An O atom (bonded to 2 Ga and 1 Zn; 2.73 Å from the defect) at interstitial H (charge -1; as H on metal; nearest metals In at 1.9 Å, In at 1.9 Å, Ga at 2.8 Å, Ga at 2.8 Å and Zn at 3.2 Å) in amorphous-phase InGaZnO₄ was studied in LAK on r²SCAN geometries (remark: such values missed their lab check; a learned potential made the glass; usually not the lowest form at this charge; includes a lasting rearrangement of the glass), where its ¹⁷O NMR quadrupolar coupling parameter C_Q equals 4.64 MHz.